Within r²SCAN, Co2IrAl3 [P4/mmm] is found to have a states at Fermi level with spin-orbit coupling of 0.21 per eV per atom and a cohesive energy with spin-orbit coupling of 5.10 eV/atom.
FeCo3P4 [Pm] was studied in r²SCAN (remark: metallic, and in good metals electrons carry most of the heat), where its bulk over shear modulus equals 1.66, its longitudinal sound speed equals 7.58 km/s, its transverse sound speed equals 4.38 km/s, its mean sound speed equals 4.86 km/s, its Debye temperature equals 647 K and its minimum lattice thermal conductivity equals 1.8 W/(m K).
Within r²SCAN, Cu2HfIn [Fm-3m] is found to have an interband ε2 (0.5 eV) of 1.9, an interband ε2 (0.75 eV) of 5.5, an interband ε2 (1 eV) of 8.6, an interband ε2 (1.25 eV) of 12, an interband ε2 (1.5 eV) of 17 and an interband ε2 (2 eV) of 18.
BaMgAu2Ga [I-4m2] was studied in r²SCAN, where its states at Fermi level with spin-orbit coupling equals 0.46 per eV per atom.
Pd7InAs2 [I4/mmm] was studied in r²SCAN, where its interband ε2 (0.5 eV) equals 49, its interband ε2 (0.75 eV) equals 38, its interband ε2 (1 eV) equals 41, its interband ε2 (1.25 eV) equals 44, its interband ε2 (1.5 eV) equals 29 and its interband ε2 (2 eV) equals 18.
Within r²SCAN, Sr6Au3Zn [P2_1/m] is found to have a field gradient Vzz (Zn) of -1.35 ×10²¹ V/m², a field gradient's asymmetry (Zn) of 0.09, a quadrupole coupling size (Zn) of 3.97 MHz and a highest NQR line (Zn) of 1.19 MHz.
Pt6AgSb [Fm-3m] was studied in r²SCAN, where its volume equals 16.1 Å³ per atom.
Sc3ZnN [Pm-3m] was studied in r²SCAN, where its sunlight absorbed by an opaque piece equals 54 %, its daylight through a 10 nm film equals 23 % and its mean interband ε2 from 800 to 2500 nm equals 17.
C7H14ClN10NdO6 [P-1] was studied in r2SCAN+rVV10, where its electrons per atom (filled shells, N 2p) equals 3.4, its band centre from the valence band top (filled shells, N 2p) equals -4.77 eV, its electrons per atom (filled shells, H 1s) equals 0.6, its band centre from the valence band top (filled shells, H 1s) equals -6.17 eV, its electrons per atom (filled shells, Cl 3p) equals 5.6 and its band centre from the valence band top (filled shells, Cl 3p) equals -1.53 eV.
Ni8Al2Si [C2/m] was studied in r²SCAN, where its reflectance (450 nm) equals 53 %, its reflectance (550 nm) equals 59 %, its reflectance (633 nm) equals 63 % and its reflectance (650 nm) equals 63 %.
TiMnIrZn [F-43m] was studied in r²SCAN, where its net magnetic moment equals 0.93 μB per atom.
Within r²SCAN, Y3Pt [Cmcm] is found to have a magnetisation of 0.14 T and a spin polarisation at Fermi level of 26 %.
Within r²SCAN, Ti2RuPt5 [Pbam] is found to have an electrons per atom (filled shells, Ti 3d) of 2.8, a band centre from the Fermi level (filled shells, Ti 3d) of -2.95 eV, an electrons per atom (filled shells, Ru 4d) of 7.3, a band centre from the Fermi level (filled shells, Ru 4d) of -2.62 eV, an electrons per atom (filled shells, Pt 5d) of 8.9 and a band centre from the Fermi level (filled shells, Pt 5d) of -4.03 eV.
Cu2SnO3 [Imm2] was studied in HSE06, where its theoretical band gap with spin-orbit coupling equals 0.00 eV.
Within r2SCAN+U, NpSnBr6 [P-31c] is found to have a sizes of spin moments (with spin-orbit coupling, Np) of 2.86 μB and a net spin moment (with spin-orbit coupling) of 2.88 μB per formula unit.
Within r²SCAN, KNpN2 [C2/m] is found to have a mean Bader charge (K) of 0.78 e, a mean Bader charge (Np) of 2.18 e and a mean Bader charge (N) of -1.48 e.
Within r²SCAN, Pd3Au4Al4 [Immm] is found to have a wavelength (dip in reflectance) of 610 nm and a reflectance (dip in reflectance) of 54 %.
RbTl2SbO4 [Cm] was studied in r2SCAN shifted to the HSE06 gap, where its onset of direct absorption at 1 per μm equals 3.59 eV, its theoretical onset above band gap equals 0.27 eV, its onset of direct absorption at 10 per μm equals 3.79 eV, its direct absorption at 589 nm equals 0.00 per μm and its efficiency of an ideal solar cell 0.5 μm thick by direct absorption equals 1.2 %.
Within r2SCAN+rVV10, SrHgPaBr6 [P-31c] is found to have a volume of 40.4 Å³ per atom.
PtRhO4 [I4_1md] was studied in r²SCAN, where its mean Bader charge (Pt) equals 1.79 e, its mean Bader charge (Rh) equals 1.68 e and its mean Bader charge (O) equals -0.87 e.
Within r²SCAN, Y10FeCd3 [P6_3/mmc] (remark: metallic, and in good metals electrons carry most of the heat) is found to have a bulk over shear modulus of 1.93, a longitudinal sound speed of 3.97 km/s, a transverse sound speed of 2.20 km/s, a mean sound speed of 2.45 km/s, a Debye temperature of 240 K and a minimum lattice thermal conductivity of 0.50 W/(m K).
Within r²SCAN, ScAgGa4 [Immm] is found to have a formation energy of -0.26 eV per atom.
Zr3Ti3Au2 [Pmm2] was studied in r²SCAN, where its nearest neighbours (Ti–Ti) equals 2.61 Å, its nearest neighbours (Zr–Ti) equals 2.61 Å, its nearest neighbours (Zr–Zr) equals 2.64 Å, its nearest neighbours (Ti–Au) equals 2.93 Å and its nearest neighbours (Zr–Au) equals 2.94 Å.
Ti5In4 [I4/mmm] was studied in r²SCAN, where its volume equals 19.1 Å³ per atom.